Computed values

Calculations on Li2O in Fm-3m (biaxial ε_∥ = +3.6%, (110) plane) with rigid-ion Morse (force field) yield an elastic strain energy of 13.80 meV/atom and an average in-plane normal stress (+ tensile, − compressive) of 7.129 GPa.